First-principles data

Ag_Si in 4H-SiC (4H polytype, charge -1, spin 1, on the hexagonal site of Si, about C3v symmetry, nucleus: C with 3 Si at 1.80 to 1.81 Å and 1 Ag at 2.13 Å, 3.53 Å from the atom with the most spin) was studied in HSE06 hybrid DFT, where its ¹³C hyperfine tensor eigenvalue with the smallest absolute value equals -3.02 MHz, its intermediate-magnitude principal value of the ¹³C hyperfine tensor equals -3.02 MHz, its principal ¹³C hyperfine coupling constant of largest magnitude equals -5.26 MHz and its part of the ¹³C hyperfine constant a_iso due to core-electron spin polarization equals -0.91 MHz.

Within HSE06 hybrid DFT, a nearest-neighbor Ge_C–S_C pair in cubic diamond (C) (charge -1, spin 1/2, about Cs symmetry, nucleus: C with 3 C at 1.50 Å and 1 S at 1.97 Å, with the most spin) is found to have a ¹³C hyperfine tensor eigenvalue with the smallest absolute value of 166 MHz, an intermediate-magnitude principal value of the ¹³C hyperfine tensor of 168 MHz, a principal ¹³C hyperfine coupling constant of largest magnitude of 281 MHz and a part of the ¹³C hyperfine constant a_iso due to core-electron spin polarization of -43.9 MHz.